DFT results

With DFT (PBEsol), we obtain for In$_3$Ga$_3$Sb$_5$P [No. 157] a mixing enthalpy with respect to P3m1 InGaSb$_2$ and P3m1 InGaP$_2$ of -3.139 meV per atom.